Calculated properties

r2SCAN+U predicts that FeSb3P6O24 (No. 146) has a mh* (ab plane) of 28 mₑ and a hole mass parallel to the c-axis of 17 mₑ. DFT-r2SCAN gives MgCuLaSe3 (No. 11) a hole effective mass along the b axis of 0.46 mₑ and a hole effective mass at 3° from the a axis of 3.7 mₑ. DFT-r2SCAN predicts that Ca3C3Se (No. 187) has a mh* (ab plane) of 0.83 mₑ and a hole mass parallel to the c-axis of 0.88 mₑ. DFT-r2SCAN predicts that LaGdP2O8 (No. 119) has a mh* (ab plane) of 2.8 mₑ and a hole mass parallel to the c-axis of 6.5 mₑ. r2SCAN+U predicts that Cr4BaSb2O12 (No. 87) has a mh* (ab plane) of 7.7 mₑ. r2SCAN+rVV10 predicts that PtS2Cl6 (No. 2) has a hole effective mass at 4° from the a axis of 1.1 mₑ and a hole effective mass mh* at 21° from [010] of 12 mₑ. r2SCAN+U+rVV10 gives dittmarite-type NH4NiPO4·H2O a hole mass parallel to the c-axis of 6.6 mₑ and a mh* along a of 27 mₑ. r2SCAN+rVV10 predicts that C14H15BrClN3O3 (P-1) has a m*h (19° off [101]) of 1.9 mₑ, a hole effective mass mh* at 16° from [010] of 11 mₑ and a m*h (2° off [10−1]) of 22 mₑ. r2SCAN+rVV10 gives Ca4Se3S (No. 123) a mh* (ab plane) of 0.66 mₑ and a hole mass parallel to the c-axis of 1.1 mₑ. DFT-r2SCAN gives AgZnAsO4 (I-4) a mh* (ab plane) of 1.7 mₑ and a hole mass parallel to the c-axis of 27 mₑ. DFT-r2SCAN gives LiAc4CuO8 (Cmmm) a mh* along a of 1.5 mₑ, a hole mass parallel to the c-axis of 1.9 mₑ and a hole effective mass along the b axis of 2.8 mₑ. r2SCAN+rVV10 predicts that FeY7Br12 (No. 2) has a hole effective mass at 6° from the a axis of 1.1 mₑ, an effective hole mass at 7 degrees from the direction perpendicular to the a–c plane of 2.6 mₑ and a hole effective mass mh* at 2° from the (001) normal of 22 mₑ. DFT-r2SCAN gives ZnGeTeO6 (No. 163) a mh* (ab plane) of 14 mₑ and a hole mass parallel to the c-axis of 1.7 mₑ. DFT-r2SCAN gives HfPuLiS4 (No. 74) a mh* along a of 3.8 mₑ, a hole mass parallel to the c-axis of 6.6 mₑ and a hole effective mass along the b axis of 11 mₑ. DFT-r2SCAN gives NbSm3O4S3 (No. 33) a mh* along a of 0.59 mₑ, a hole mass parallel to the c-axis of 4.5 mₑ and a hole effective mass along the b axis of 5.5 mₑ. r2SCAN+rVV10 gives C32H28Cu2N4O12 (P-1) a hole effective mass at 19° from the a axis of 10 mₑ and a m*h (19° off [1−11]) of 36 mₑ.